Calculated properties

We ran r²SCAN+rVV10 on Pca2₁ HfO₂ with 6.25% Sn on the cation sites ((111) film, in-plane biaxial strain -2%, a single quasi-random Hf₃₀Sn₂O₆₄ configuration) and found that its avg. polar displacement of anions vs. ideal fluorite lattice sites is 0.297 Å.
We ran r²SCAN+rVV10 on polar orthorhombic (Pca21) HfO2 with Sc on 6.25% of the cation sites and compensating vacancies on 1.56% of the O sites ((111) film at +1% biaxial strain, one quasi-random Hf30Sc2O63 cell) and found that its avg. polar displacement of anions vs. ideal fluorite lattice sites is 0.263 Å.